[HSE] Al₂O₃/As-terminated GaAs(001), As atom (bonded to 2 Al at 2.42 to 2.47 Å and 2 Ga at 2.55 to 2.56 Å; 0.7 Å into the GaAs from the interface) in a stack (remark: one small model of the interface): intrinsic-atomic-orbital (IAO) charge of As (ground state) = -0.29 e
[HSE] Al2O3 on As-terminated In0.5Ga0.5As(001), As atom (bonded to 1 Al at 2.43 Å, 1 Ga at 2.44 Å and 1 In at 2.61 Å; 4.5 Å from the defect's centre; 1.0 Å into the In0.5Ga0.5As from the interface) at an As dangling bond (backed by one Al, one Ga and one In) (charge -1; 0.8 Å into the In0.5Ga0.5As from the interface) in a stack (remark: one small model of the interface; the alloy is an ordered stand-in): intrinsic-atomic-orbital (IAO) charge of As (ground state) = -0.42 e
[HSE] fully strained In₀.₅Al₀.₅As epilayer on In₀.₅Ga₀.₅As(001), As atom (bonded to 1 Al at 2.48 Å, 1 Ga at 2.49 Å and 2 In at 2.62 Å; 0.7 Å into the In0.5Ga0.5As from the interface) in a stack (remark: one small model of the interface; the alloy is an ordered stand-in): intrinsic-atomic-orbital (IAO) charge of As (ground state) = -0.23 e
[HSE] HfO2 on GaAs(110), As atom (bonded to 3 Ga at 2.42 to 2.49 Å and 2 Hf at 2.85 Å; 1.3 Å into the GaAs from the interface) in a stack (remark: one small model of the interface): intrinsic-atomic-orbital (IAO) charge of As (ground state) = -0.39 e
[HSE] pseudomorphic AlAs on GaAs(001), As atom (bonded to 4 Al at 2.46 Å; 7.8 Å into the AlAs from the interface) in a stack (remark: one small model of the interface): intrinsic-atomic-orbital (IAO) charge of As (ground state) = -0.33 e